1. CaY2ScS4 [P2/m, monoclinic]: r²SCAN unscreened plasma energy of free electrons 4.96 eV, least unscreened plasma energy over polarisations 4.68 eV, lowest plasmon 2.57 eV, width of clear window above plasmon 1.15 eV, plasmonic quality −ε1/ε2 at 633 nm 2.4, sunlight absorbed by an opaque piece 33 %
2. Mo2Ga3Al4 [C2/m, monoclinic]: r²SCAN unscreened plasma energy of free electrons 3.00 eV, least unscreened plasma energy over polarisations 2.83 eV, lowest plasmon 17.67 eV, sunlight absorbed by an opaque piece 50 %, daylight through a 10 nm film 20 %, width of hyperbolic range 0.00 eV
3. ZrTi5C3 [C2/m]: r²SCAN unscreened plasma energy of free electrons 3.10 eV, least unscreened plasma energy over polarisations 2.77 eV, lowest plasmon 16.44 eV, sunlight absorbed by an opaque piece 51 %, daylight through a 10 nm film 30 %, width of hyperbolic range 0.00 eV
4. ErMnGe [Pnma, orthorhombic]: r²SCAN unscreened plasma energy of free electrons 1.96 eV, least unscreened plasma energy over polarisations 1.83 eV, lowest plasmon 15.76 eV, sunlight absorbed by an opaque piece 51 %, daylight through a 10 nm film 29 %, width of hyperbolic range 0.00 eV
5. Sc3Cu4Ge2Si2 [Immm, orthorhombic]: r²SCAN unscreened plasma energy of free electrons 3.15 eV, least unscreened plasma energy over polarisations 2.35 eV, lowest plasmon 16.65 eV, sunlight absorbed by an opaque piece 50 %, daylight through a 10 nm film 21 %, width of hyperbolic range 0.00 eV
6. Ti4Ir5Al [P4/mmm, tetragonal]: r²SCAN unscreened plasma energy of free electrons 4.96 eV, least unscreened plasma energy over polarisations 1.55 eV, lowest plasmon 16.54 eV, sunlight absorbed by an opaque piece 43 %, daylight through a 10 nm film 23 %, width of hyperbolic range 0.12 eV
7. Ca2PdAl12 [P4/nbm]: r²SCAN unscreened plasma energy of free electrons 4.34 eV, least unscreened plasma energy over polarisations 2.63 eV, lowest plasmon 14.30 eV, sunlight absorbed by an opaque piece 34 %, daylight through a 10 nm film 14 %, width of hyperbolic range 0.00 eV
8. TiV5W6 [Immm]: r²SCAN unscreened plasma energy of free electrons 6.62 eV, least unscreened plasma energy over polarisations 6.18 eV, lowest plasmon 16.22 eV, sunlight absorbed by an opaque piece 35 %, daylight through a 10 nm film 18 %, width of hyperbolic range 0.00 eV
9. Hf6AuIn [Pm-3, cubic]: r²SCAN unscreened plasma energy of free electrons 2.97 eV, lowest plasmon 15.54 eV, plasmonic quality −ε1/ε2 at 633 nm 0.47, sunlight absorbed by an opaque piece 35 %, daylight through a 10 nm film 20 %, mean interband ε2 from 800 to 2500 nm 51
10. LaAgSn2 [Cmcm, orthorhombic]: r²SCAN unscreened plasma energy of free electrons 3.52 eV, least unscreened plasma energy over polarisations 3.47 eV, lowest plasmon 12.26 eV, sunlight absorbed by an opaque piece 42 %, daylight through a 10 nm film 22 %, width of hyperbolic range 0.00 eV
11. Ba2GdO4 [I4/mmm, tetragonal]: r²SCAN unscreened plasma energy of free electrons 2.27 eV, least unscreened plasma energy over polarisations 1.14 eV, lowest plasmon 1.46 eV, width of clear window above plasmon 0.16 eV, plasmonic quality −ε1/ε2 at 633 nm 1.6, sunlight absorbed by an opaque piece 68 %
12. Mg2Pd4Cu2B [I4/mmm, tetragonal]: r²SCAN unscreened plasma energy of free electrons 4.94 eV, least unscreened plasma energy over polarisations 4.61 eV, lowest plasmon 13.15 eV, plasmonic quality −ε1/ε2 at 633 nm 0.36, sunlight absorbed by an opaque piece 36 %, daylight through a 10 nm film 29 %
13. Sr2GaAl2 [C2/m, monoclinic]: r²SCAN unscreened plasma energy of free electrons 2.61 eV, least unscreened plasma energy over polarisations 1.62 eV, lowest plasmon 11.20 eV, plasmonic quality −ε1/ε2 at 633 nm 0.10, sunlight absorbed by an opaque piece 50 %, daylight through a 10 nm film 36 %
14. Th2Co2Au [Cmmm, orthorhombic]: r²SCAN unscreened plasma energy of free electrons 4.17 eV, least unscreened plasma energy over polarisations 3.12 eV, lowest plasmon 13.70 eV, plasmonic quality −ε1/ε2 at 633 nm 0.10, sunlight absorbed by an opaque piece 39 %, daylight through a 10 nm film 18 %
15. NpFe [Fd-3m, cubic]: r²SCAN unscreened plasma energy of free electrons 2.55 eV, lowest plasmon 14.80 eV, sunlight absorbed by an opaque piece 36 %, daylight through a 10 nm film 9 %, mean interband ε2 from 800 to 2500 nm 54
16. ScMgIn2 [Cmcm, orthorhombic]: r²SCAN unscreened plasma energy of free electrons 4.22 eV, least unscreened plasma energy over polarisations 4.06 eV, lowest plasmon 12.28 eV, plasmonic quality −ε1/ε2 at 633 nm 0.15, sunlight absorbed by an opaque piece 39 %, daylight through a 10 nm film 20 %
17. YZr2Ru3 [P4/mmm, tetragonal]: r²SCAN unscreened plasma energy of free electrons 5.18 eV, least unscreened plasma energy over polarisations 5.09 eV, lowest plasmon 11.58 eV, sunlight absorbed by an opaque piece 45 %, daylight through a 10 nm film 28 %, width of hyperbolic range 0.00 eV
18. BaAg2ZnIn [Imm2, orthorhombic]: r²SCAN unscreened plasma energy of free electrons 4.88 eV, least unscreened plasma energy over polarisations 3.85 eV, lowest plasmon 9.11 eV, plasmonic quality −ε1/ε2 at 633 nm 1.1, sunlight absorbed by an opaque piece 31 %, daylight through a 10 nm film 35 %
19. TaW4Ir5 [P4/mmm, tetragonal]: r²SCAN unscreened plasma energy of free electrons 7.09 eV, least unscreened plasma energy over polarisations 5.98 eV, lowest plasmon 14.63 eV, sunlight absorbed by an opaque piece 39 %, daylight through a 10 nm film 14 %, width of hyperbolic range 0.00 eV
20. Ti3Zn3O [Fd-3m]: r²SCAN unscreened plasma energy of free electrons 2.13 eV, sunlight absorbed by an opaque piece 46 %, daylight through a 10 nm film 27 %, mean interband ε2 from 800 to 2500 nm 36
21. Sc2PtAuGa4 [Amm2]: r²SCAN unscreened plasma energy of free electrons 3.59 eV, least unscreened plasma energy over polarisations 2.56 eV, lowest plasmon 14.48 eV, sunlight absorbed by an opaque piece 44 %, daylight through a 10 nm film 20 %, width of hyperbolic range 0.00 eV
22. YMg2Sb2 [P-3m1, trigonal]: r2SCAN+rVV10 unscreened plasma energy of free electrons 3.65 eV, least unscreened plasma energy over polarisations 0.82 eV, lowest plasmon 13.86 eV, interband onset 0.60 eV, sunlight absorbed by an opaque piece 60 %, daylight through a 10 nm film 40 %
23. Sc2AuGe [P21/m, monoclinic]: r²SCAN unscreened plasma energy of free electrons 3.30 eV, least unscreened plasma energy over polarisations 2.13 eV, lowest plasmon 13.86 eV, sunlight absorbed by an opaque piece 48 %, daylight through a 10 nm film 27 %, width of hyperbolic range 0.00 eV
24. Ni2PdGa [P4/mmm, tetragonal]: r²SCAN unscreened plasma energy of free electrons 4.34 eV, least unscreened plasma energy over polarisations 4.06 eV, lowest plasmon 15.75 eV, plasmonic quality −ε1/ε2 at 633 nm 0.49, sunlight absorbed by an opaque piece 34 %, daylight through a 10 nm film 18 %
25. In4Bi [Cmce, orthorhombic]: r2SCAN+rVV10 unscreened plasma energy of free electrons 6.22 eV, least unscreened plasma energy over polarisations 5.79 eV, lowest plasmon 11.31 eV, plasmonic quality −ε1/ε2 at 633 nm 1.3, sunlight absorbed by an opaque piece 20 %, daylight through a 10 nm film 16 %
26. YMgAl [P-62m]: r²SCAN unscreened plasma energy of free electrons 1.82 eV, least unscreened plasma energy over polarisations 1.46 eV, lowest plasmon 12.59 eV, plasmonic quality −ε1/ε2 at 633 nm 0.24, sunlight absorbed by an opaque piece 38 %, daylight through a 10 nm film 20 %
27. Sc2SbP [P63/mmc, hexagonal]: r²SCAN unscreened plasma energy of free electrons 2.85 eV, least unscreened plasma energy over polarisations 2.11 eV, lowest plasmon 16.60 eV, sunlight absorbed by an opaque piece 57 %, daylight through a 10 nm film 31 %, width of hyperbolic range 0.00 eV
28. Ba3Pd6Sb2As [P-3m1, trigonal]: r2SCAN+rVV10 unscreened plasma energy of free electrons 2.26 eV, least unscreened plasma energy over polarisations 1.73 eV, lowest plasmon 10.28 eV, sunlight absorbed by an opaque piece 57 %, daylight through a 10 nm film 40 %, width of hyperbolic range 0.00 eV
29. MgZrTi [P4/nmm, tetragonal]: r²SCAN unscreened plasma energy of free electrons 3.16 eV, least unscreened plasma energy over polarisations 1.85 eV, lowest plasmon 14.56 eV, plasmonic quality −ε1/ε2 at 633 nm 0.29, sunlight absorbed by an opaque piece 35 %, daylight through a 10 nm film 17 %
30. MgNi2Ga2 [P4/mbm, tetragonal]: r²SCAN unscreened plasma energy of free electrons 4.77 eV, least unscreened plasma energy over polarisations 4.44 eV, lowest plasmon 13.95 eV, plasmonic quality −ε1/ε2 at 633 nm 0.26, sunlight absorbed by an opaque piece 42 %, daylight through a 10 nm film 27 %
31. Ba2Zn3In4Sn [P-4m2, tetragonal]: r²SCAN unscreened plasma energy of free electrons 4.14 eV, least unscreened plasma energy over polarisations 2.68 eV, lowest plasmon 10.71 eV, plasmonic quality −ε1/ε2 at 633 nm 0.07, sunlight absorbed by an opaque piece 39 %, daylight through a 10 nm film 20 %
32. HfBi [P213]: r²SCAN unscreened plasma energy of free electrons 3.94 eV, lowest plasmon 16.60 eV, sunlight absorbed by an opaque piece 49 %, daylight through a 10 nm film 23 %, mean interband ε2 from 800 to 2500 nm 21